Calculated properties

gaseous BeBr⁺, singlet, cation of: beryllium monobromide
functional: ωB97X-D3(BJ)
Be-Br distance: 1.871 Å